Calculated properties

- an O vacancy near the interface of Al2O3 on In-terminated InP(001), 5.8 Å into the amorphous Al2O3 from interface 2, the lower cation-terminated (001) face of InP against Al2O3, at a site bonded to 3 Al: r2SCAN (remark: one site in one model; a nearby site is lower; a lower state of another sort isn't counted; not converged with the cell's size; a lower structure may be missing; the same calculation in HSE06 missed its lab check) ε(+2/+1) − E_VBM, InP 0.53 eV